Computed values

* PbCrF₆ [Fm3̄m, #225]: DFT-r2SCAN (remark: doubtful: the run may have ended in a false, metastable or unconverged electronic or spin state) density of states within about 0.2 eV of the Fermi level 1.010 states/eV per atom, spin polarisation near the Fermi level 100 %
* Ru₂PtAl₃ [P4/mmm, #123]: TPSS density of states within about 0.2 eV of the Fermi level 0.468 states/eV per atom
* TaPd₆Zn [P4/mmm, #123], under 6 GPa pressure: DFT (LDA) (remark: doubtful) density of states within about 0.2 eV of the Fermi level 0.423 states/eV per atom
* ThCu₂Sb₂ [P3̄m1, #164], +2.25% equibiaxial strain in (0001): DFT-r2SCAN density of states within about 0.2 eV of the Fermi level 0.072 states/eV per atom, energy relative to the unstrained cell 12.65 meV/atom, mean in-plane stress, positive in tension 3.777 GPa
* Sc₂AsTe [P6₃/mmc, #194]: HSE12 density of states within about 0.2 eV of the Fermi level 0.398 states/eV per atom
* FeBSi [C2/m, #12]: BEEF-vdW density of states within about 0.2 eV of the Fermi level 0.290 states/eV per atom, spin polarisation near the Fermi level -55.15 %, largest spin moment on one atom 0.623 μB
* ordered PbGe₀.₇₅Sn₀.₂₅ [Cmm2, #35], under biaxial strain of +3% in the (100) plane, other dimensions fixed: optB86b-vdW density of states within about 0.2 eV of the Fermi level 0.323 states/eV per atom
* Co₃CuAl₄ [P2/m, #10], +3.6% uniaxial strain parallel to [001]: mBEEF density of states within about 0.2 eV of the Fermi level 0.468 states/eV per atom, energy relative to the unstrained cell 11.36 meV/atom, uniaxial stress, positive in tension 8.659 GPa
* Sc2Ru4GaTl [P4/mmm]: vdW-DF2 density of states within about 0.2 eV of the Fermi level 1.302 states/eV per atom
* RuCu₂Al₄ [Cmmm, #65]: DFT-PBEsol density of states within about 0.2 eV of the Fermi level 0.290 states/eV per atom, shear modulus (Hill average) 81.18 GPa, Young's modulus (Hill average) 204.2 GPa, Poisson's ratio (Hill average) 0.258, longitudinal speed of sound in a polycrystal 6.659 km/s, transverse speed of sound in a polycrystal 3.804 km/s
* ordered Hf₀.₅Zr₀.₅Al₂ [F4̄3m, #216]: DFT (LDA) density of states within about 0.2 eV of the Fermi level 0.356 states/eV per atom
* Hf₂InN [R3̄m, #166]: DFT-r2SCAN density of states within about 0.2 eV of the Fermi level 0.359 states/eV per atom
* HgSnSeTe [Amm2]: r2SCAN+rVV10 density of states within about 0.2 eV of the Fermi level 0.344 states/eV per atom, mean Fermi velocity 10.38 10⁵ m/s
* Ag2SnSbSe4 [P2/m], -3.6% biaxial strain in the (001) plane: DFT-PBEsol density of states within about 0.2 eV of the Fermi level 0.206 states/eV per atom, energy relative to the unstrained cell 16.35 meV/atom, mean in-plane stress, positive in tension -3.348 GPa
* IrCu4Ag [P3m1], +3% uniaxial strain along [11-20], other dimensions held: DFT-PBEsol (remark: doubtful: the average over energy may be far from the value at the Fermi level itself, and can even change the other way) density of states within about 0.2 eV of the Fermi level 0.552 states/eV per atom
* ScPd3B [Pm-3m], on the lattice of LaPd3B: DFT-PBEsol density of states within about 0.2 eV of the Fermi level 0.779 states/eV per atom, shear modulus (Hill average) 11.47 GPa, Young's modulus (Hill average) 33.03 GPa, elastic constant C11 159.0 GPa, elastic constant C12 57.80 GPa, elastic constant C44 1.20 GPa
* W₄Ir₂PtAg [Pmm2, #25], -0.5% equibiaxial strain in (001): vdW-DF-cx density of states within about 0.2 eV of the Fermi level 0.531 states/eV per atom
* ε-Ti2N [P42/mnm], -1.2% biaxial strain in the (100) plane: r2SCAN+D3(BJ) density of states within about 0.2 eV of the Fermi level 0.435 states/eV per atom, energy relative to the unstrained cell 3.376 meV/atom, mean in-plane stress, positive in tension -3.751 GPa
* Nb [Fd3̄m, #227]: HSEsol density of states within about 0.2 eV of the Fermi level 0.596 states/eV per atom
* WAs [I4₁md, #109], same cell size and shape as WP: DFT-r2SCAN density of states within about 0.2 eV of the Fermi level 0.513 states/eV per atom, mean Fermi velocity 4.842 10⁵ m/s
* CaFeIrGe₂ [I4̄m2, #119]: DFT-r2SCAN density of states within about 0.2 eV of the Fermi level 0.528 states/eV per atom, spin polarisation near the Fermi level -9.87 %, largest spin moment on one atom 2.790 μB
* Ba2CuCd4Al3 [P-4m2]: PBEsol+D3(BJ) density of states within about 0.2 eV of the Fermi level 0.493 states/eV per atom
* ordered Sn₀.₁₂₅Ge₀.₆₂₅Si₀.₂₅ [Pmm2, #25]: GFN1-xTB (tight binding) density of states within about 0.2 eV of the Fermi level 0.028 states/eV per atom
* B1 YP: MS2 density of states within about 0.2 eV of the Fermi level 0.078 states/eV per atom
* TiOCl, sheet: DFT (LDA) density of states within about 0.2 eV of the Fermi level 0.548 states/eV per atom
* Au₄Ge [P4/nbm, #125]: DFT-HSE06 density of states within about 0.2 eV of the Fermi level 0.145 states/eV per atom
* TaO₂ [Fmm2, #42]: DFT (LDA) density of states within about 0.2 eV of the Fermi level 0.585 states/eV per atom, mean Fermi velocity 2.350 10⁵ m/s
* Ba₂Au₄Zn₃Ga [P4̄m2, #115], under biaxial strain of +4.5% in the (001) plane, other dimensions fixed: DFT (LDA) density of states within about 0.2 eV of the Fermi level 0.409 states/eV per atom
* HfRh [P4/mmm, #123], same cell size and shape as NbRh: DFT (LDA) density of states within about 0.2 eV of the Fermi level 0.852 states/eV per atom, mean Fermi velocity 6.213 10⁵ m/s
* Zr₂GaB [R3̄m, #166]: DFT-HSE06 density of states within about 0.2 eV of the Fermi level 0.382 states/eV per atom, mean Fermi velocity 5.403 10⁵ m/s, shear modulus (Hill average) 57.27 GPa, Young's modulus (Hill average) 146.2 GPa, elastic constant C11 228.0 GPa, elastic constant C12 59.93 GPa
* PtPdGeSi [Pm], +2% uniaxial strain along [001], other dimensions held: DFT-r2SCAN density of states within about 0.2 eV of the Fermi level 0.262 states/eV per atom, energy relative to the unstrained cell 4.382 meV/atom, uniaxial stress, positive in tension 4.401 GPa
* KrF₂ [Fm3̄m, #225]: TASK density of states within about 0.2 eV of the Fermi level 3.015 states/eV per atom, mean Fermi velocity 0.915 10⁵ m/s